Computed values

Within HISS, an O vacancy near the interface of amorphous Al2O3 on monolayer MoS2 (1.5 Å into the amorphous Al2O3 from interface 1, at a site bonded to 3 Al, Fermi level at the VBM of monolayer MoS2, against O2 molecules) (remark: one site in one model; not checked against measurements) is found to have a defect formation energy in charge state 0 of 6.53 eV.
Within LAK on r2SCAN geometries, a Ga atom (bonded to 5 O; 3.57 Å from the defect) at an O vacancy (charge +2; the missing O was bonded to 1 In and 2 Ga; nearest metals Ga at 2.5 Å, In at 2.7 Å, In at 3.4 Å, Ga at 3.6 Å and Ga at 3.7 Å) in amorphous InGaO_x (In/Ga = 1/5) (remark: such values missed their lab check; a learned potential made the glass; includes a lasting rearrangement of the glass) is found to have a ⁷¹Ga C_Q of 11.2 MHz.